Computed values

a Hg₂CdSeS₂(010) slab (Imm2) was studied in HSE06, as a correction to r2SCAN+rVV10 (remark: about 0.3 eV less on a face of like energy), where its IP_HSE06 equals 6.22 eV and its depth of the HSE06 conduction band edge below the vacuum level at the most stable surface equals 5.50 eV.

MgCdTe₂ (I4̄2d) was studied in r2SCAN+rVV10, where its formation enthalpy equals -0.77 eV atom⁻¹.

a dialuminum triselenide(0001) slab (R3̄m) was studied in r2SCAN+D4, where its E_vac − E_VBM equals 6.52 eV.

Within r2SCAN, PrNiGe₂ (Cmcm) is found to have a density ρ of 7.61 g/cm³, a ΔE vs. competing phases of -37 meV per atom and a total DOS at the Fermi energy of 0.43 per eV per atom.

Li₄Ni₃Sn(PO₄)₄ (Pm) was studied in r2SCAN+U (remark: the magnetic order is undecided), where its maximum on-site magnetic moment equals 1.72 μ_B, its Js equals 0.08 T and its E(lowest non-FM order) − E(FM) equals -6 meV per magnetic atom.

a GdPt(101) slab (Pnma) was studied in r2SCAN+rVV10, where its work function equals 2.74 eV.

BaBi₂F₈ (C2/m) was studied in r2SCAN+rVV10, where its formation enthalpy equals -3.12 eV atom⁻¹.

Cu8V7MoO32 (P1) was studied in r2SCAN+U+rVV10 (remark: the magnetic order is undecided), where its maximum on-site magnetic moment equals 0.68 μ_B, its Js equals 0.02 T and its E(lowest non-FM order) − E(FM) equals 0.0 meV per magnetic atom.

Within r2SCAN+rVV10, ilmenite-type TlSbO₃ is found to have a computed E_gap of 2.75 eV.

LiTiIrAl (F4̄3m) was studied in r2SCAN, where its maximum on-site magnetic moment equals 0.37 μ_B, its Js equals 0.13 T, its magnitude of the spin polarisation of the Fermi-level density of states equals 1 % and its E(lowest non-FM order) − E(FM) equals 9 meV per magnetic atom.

a Mn₂CoAl(110) slab (F4̄3m) was studied in BEEF-vdW, on RPBE's structures, where its ΔE_ads of H* (DFT, BEEF-vdW) equals -0.57 eV, its BEEF-vdW adsorption energy of CH₃ equals 0.31 eV and its difference in adsorption energies (H minus CH₃) at the BEEF-vdW level equals -0.88 eV.

Zn₁₇W₁₈MoN₃₆ (P3̄m1) was studied in r2SCAN, where its maximum on-site magnetic moment equals 1.58 μ_B, its Js equals 0.04 T, its magnitude of the spin polarisation of the Fermi-level density of states equals 22 % and its E(lowest non-FM order) − E(FM) equals 7 meV per magnetic atom.